Simulation summary

## HfTi2SiO8 (Cmm2), Bi substituting for Ti (site 2 of 2), 1 in 4
HSE06 results
remark: doubtful: it includes the strain energy of another functional's geometry
substitution energy: 8.52 eV